| Compound | Case | Theory | Remark | Result |
|---|---|---|---|---|
| β-ZrF4(-111) | ligand transfer F* + Zn(C2H5)2 → C2H5* + ZnF(C2H5), which hands C2H5 to a top Zr atom (originally bonded to 6 F), 1.80 nm² cell | r2SCAN+rVV10 | not checked against measurements; the product has a lower form | overall reaction energy, separated reactants to separated products 1.84 eV; desorption energy (E_des) of the gas-phase product 2.26 eV |
| amorphous Ga-Zn mixed oxide with a molar Ga-to-Zn ratio of 2:1 | Ga atom (bonded to 4 O; 2.33 Å from the defect) at interstitial H (charge -1; as a hydroxyl; nearest metals Ga at 2.3 Å, Zn at 2.4 Å, Ga at 2.5 Å, Ga at 2.5 Å and Zn at 2.7 Å) | LAK on r2SCAN geometries | such values missed their lab check; a learned potential made the glass; metals trap two of the electrons; includes a lasting rearrangement of the glass | ⁷¹Ga QCC (C_Q) 20.2 MHz |
| the gas-phase ligand exchange Pt(CH3)2(CO)2 + SiCl(CH3)3 → Pt(CH3)Cl(CO)2 + Si(CH3)4 | - | transition-state theory with Eckart tunneling on PBE0-D3(BJ)//ωB97X-D3(BJ) | not checked against measurements | log10 of the bimolecular rate constant in cm³/(molecule·s) at 100 °C (high-pressure limit) -43.5; log10 of the bimolecular rate constant in cm³/(molecule·s) at 200 °C (high-pressure limit) -37.7; log10 of the bimolecular rate constant in cm³/(molecule·s) at 300 °C (high-pressure limit) -33.8; log10 of the bimolecular rate constant in cm³/(molecule·s) at 400 °C (high-pressure limit) -31.1 |
| c-Si | Te at a substitutional site, BTE-RTA at 300 K, neutral defect density of 1e20 cm^-3 | r2SCAN + T-matrix and Boltzmann transport | this method missed its lab check; rough, as its electronic state depends on the k-points; sensitive to a small gap between the defect's levels | phonon frequency at 50% thermal conductivity accumulation 1.5 THz; phonon mean-free-path threshold below which 50% of heat conduction occurs 700 nm |
| amorphous multicomponent oxide with In, Ga and Zn cations in a mole ratio of 2:1:2 | O atom (bonded to 1 In and 2 Zn; 2.99 Å from the defect) at an O vacancy (charge 0; the missing O was bonded to 2 In and 1 Zn; nearest metals In at 1.9 Å, Zn at 2.3 Å, Zn at 2.6 Å, In at 2.7 Å and Zn at 3.2 Å) | LAK on r2SCAN geometries | such values missed their lab check; a learned potential made the glass; it may ionize in a larger cell | ¹⁷O quadrupole coupling C_Q (eQV_zz/h) 4.79 MHz |
| free-standing (001) slab of polar orthorhombic (Pca21) ZrO2 with 2 cation layers | bulk P ∥ c, 1×2 cell, 1 × (O²⁻ addition at the +P face, O²⁻ removal at the −P face) per 53 Å² cell, ±P as cut | LDA on r2SCAN+rVV10 geometries | not checked against measurements; the film left that phase as it relaxed, and what it became depends on the search; rough, as the bare film leaves this phase | total-energy difference from the pristine slab per charge pair introduced at the surfaces (negative = stabilizing) -1.570 eV |
| tetragonal TiSrO3 | Ti-site Hg, spin state with total moment 0 μB for defect charge 0 and 1 μB for defect charge -1, metastable form of the defect at charge 0 | HISS | one charge is never the lowest (negative U); depends on the cell's size; may include a distortion of the host itself; such barriers missed their lab check, and real ones can be far lower | classical electron-capture energy barrier from the crossing of the configuration-coordinate curves, initial charge 0 0.27 eV; nonradiative electron capture barrier in the Marcus approximation, charge state 0 before capture 0.34 eV; Eb,p (classical, CC diagram, q = -1 before capture) 0.01 eV; Marcus barrier for hole capture in charge state -1 0.00 eV |
| the reaction AlH(CH3)2Cl* → AlH(CH3)Cl* + CH3* on Al-terminated Ni2Al3(10-11) | - | r2SCAN+rVV10//rev-vdW-DF2 | the same calculation in rev-vdW-DF2 missed its lab check | transition-state energy relative to the adsorbed reactant 0.27 eV |